Simulation summary

Crystal  Space group  System  Functional  Remark  Isotropic ¹³C hyperfine coupling a [MHz]  Axial ¹³C hyperfine coupling b (A∥ = a + 2b) [MHz]
3C-SiC  F-43m  vacancy of Si, 3C polytype, charge +1, spin 1/2, about C2v symmetry, nucleus: C with 3 Si at 1.84 to 1.85 Å, with the most spin, mean of 2 alike  r2SCAN on HSE06 geometries  a lower, rearranged state exists; the state is in doubt; may be spin-contaminated; in a test radical the isotropic part was over 25% off the all-electron value  149  57.8